When gaseous Zn(O2CH) (name: (formato)zinc) is calculated with ωB97M-V//ωB97X-D3(BJ) (remark: not checked against measurements), the first vertical ionization energy is 8.47 eV, the adiabatic ionization energy is 8.25 eV, the electron affinity at the fixed neutral geometry is 1.47 eV, the adiabatic EA (anion rearranges during geometry optimization) is 1.96 eV and the vertical detachment energy of the rearranged anion is 2.68 eV.

We ran B2GP-PLYP-D3(BJ)//ωB97X-D3(BJ) on gaseous InMe2(iPr) (name: isopropyldimethylindium) (remark: not checked against measurements) and found that its first vertical ionization energy is 8.20 eV, its adiabatic ionization energy is 7.19 eV, its electron affinity E(optimized neutral) − E(optimized anion) is 0.30 eV and its VDE of the anion is 0.99 eV.

When gaseous TeH (name: tellurium monohydride) is calculated with r²SCAN-D4//ωB97X-D3(BJ) (remark: not checked against measurements), the first vertical ionization energy is 9.06 eV, the adiabatic ionization energy is 9.06 eV, the electron affinity at the fixed neutral geometry is 1.98 eV and the VDE of the anion is 1.98 eV.

When gaseous SnCl4(SMe2) (name: tetrachloro(dimethyl sulfide)tin) is calculated with r²SCAN-D4//ωB97X-D3(BJ) (remark: not checked against measurements), the first vertical ionization energy is 9.59 eV, the adiabatic ionization energy (cation is a weakly bound complex of fragments) is 8.50 eV, the electron affinity at the fixed neutral geometry is 1.14 eV, the electron affinity E(optimized neutral) − E(optimized anion) is 2.37 eV and the VDE of the anion is 3.13 eV.

When gaseous Si2H5(NiPr2) (name: (diisopropylamino)disilane) is calculated with r²SCAN-D4//ωB97X-D3(BJ) (remark: this method's mean absolute error is over its lab check's limit), the first vertical ionization energy is 7.46 eV.

We ran PBE0-D3(BJ)//ωB97X-D3(BJ) on gaseous Hf(OiPr)4 (name: tetraisopropoxohafnium) (remark: not checked against measurements) and found that its first vertical ionization energy is 8.71 eV and its adiabatic ionization energy is 8.48 eV.

We ran B2GP-PLYP-D3(BJ)//ωB97X-D3(BJ) on gaseous GeCl3(StBu) (name: (tert-butanethiolato)trichlorogermane) (remark: not checked against measurements) and found that its first vertical ionization energy is 9.47 eV, its adiabatic ionization energy is 9.07 eV, its electron affinity at the fixed neutral geometry is 0.28 eV, its electron affinity E(optimized neutral) − E(optimized anion) is 1.49 eV and its VDE of the anion is 3.10 eV.

We ran r²SCAN-D4//ωB97X-D3(BJ) on gaseous dmamp (name: 1-dimethylamino-2-methyl-2-propoxyl radical) (remark: not checked against measurements) and found that its first vertical ionization energy is 7.63 eV, its adiabatic ionization energy (rearranged cation) is 5.03 eV, its electron affinity at the fixed neutral geometry is 1.27 eV and its VDE of the anion is 1.95 eV.

When gaseous BeF2 (name: beryllium difluoride) is calculated with ωB97M-V//ωB97X-D3(BJ) (remark: not checked against measurements; unsure, as CCSD(T) disagrees), the first vertical ionization energy is 15.09 eV and the adiabatic ionization energy is 14.76 eV.

When gaseous CuCp(NH3) (name: ammine(cyclopentadienyl)copper) is calculated with ωB97M-V//ωB97X-D3(BJ) (remark: not checked against measurements), the first vertical ionization energy is 6.85 eV and the adiabatic ionization energy is 6.73 eV.

When gaseous V(OH)4 (name: tetrahydroxovanadium) is calculated with r²SCAN-D4//ωB97X-D3(BJ) (remark: not checked against measurements), the first vertical ionization energy is 8.05 eV, the adiabatic ionization energy is 7.46 eV, the electron affinity at the fixed neutral geometry is 0.24 eV, the electron affinity E(optimized neutral) − E(optimized anion) is 0.89 eV and the VDE of the anion is 1.59 eV.

We ran CCSD(T)//ωB97X-D3(BJ) on gaseous InH2Cl (name: chlorodihydridoindium) (remark: not checked against measurements) and found that its first vertical ionization energy is 10.77 eV, its adiabatic ionization energy is 10.21 eV, its electron affinity at the fixed neutral geometry is 0.45 eV, its electron affinity E(optimized neutral) − E(optimized anion) is 1.05 eV and its VDE of the anion is 1.93 eV.